DFT (PBE) gives CuIr in P-6m2, no. 187 (biaxially strained by +1.5% in the (0001) plane) a calculated bandgap energy of 0.00 eV.